Simulation summary

We ran r2SCAN meta-GGA on Li2PdAs (F-43m) and found that its net magnetization is 0.00 μ_B/atom.

We ran HSE06 hybrid DFT on ThSn2O4 (I4/mmm) and found that its net magnetization is 0.00 μ_B/atom.

When PbHgI4 (Cm) is calculated with r2SCAN+rVV10, the net magnetization is 0.00 μ_B/atom.

When BiAlO3 (Amm2) is calculated with r2SCAN meta-GGA, the net magnetization is 0.00 μ_B/atom.

When ScPt (Cmcm) is calculated with r2SCAN meta-GGA, the net magnetization is 0.00 μ_B/atom.

We ran r2SCAN meta-GGA on Y2ScIrC4 (Immm) and found that its net magnetization is 0.00 μ_B/atom.

When KAuBr3 (C2/m) is calculated with r2SCAN+rVV10, the net magnetization is 0.00 μ_B/atom.

We ran r2SCAN meta-GGA on Li3P (Fm-3m) and found that its net magnetization is 0.00 μ_B/atom.

We ran r2SCAN meta-GGA on Ni2BeZn2 (I4/mmm) and found that its net magnetization is 0.00 μ_B/atom.

We ran r2SCAN meta-GGA on kononovite (NaMg(SO4)F) and found that its net magnetization is 0.00 μ_B/atom.

When BGGSe (P1) is calculated with r2SCAN meta-GGA, the net magnetization is 0.00 μ_B/atom.

When NaCu2Si (R-3m) is calculated with r2SCAN meta-GGA, the net magnetization is 0.00 μ_B/atom.

We ran r2SCAN meta-GGA on Ir2BeSi (Fm-3m) and found that its net magnetization is 0.00 μ_B/atom.

When Ba3AsBr3 (P2/m) is calculated with r2SCAN meta-GGA, the net magnetization is 0.00 μ_B/atom.

When K2Hf(BO3)2 (P2_1/m) is calculated with r2SCAN meta-GGA, the net magnetization is 0.00 μ_B/atom.

When YNi2Zn (Fm-3m) is calculated with r2SCAN meta-GGA, the net magnetization is 0.00 μ_B/atom.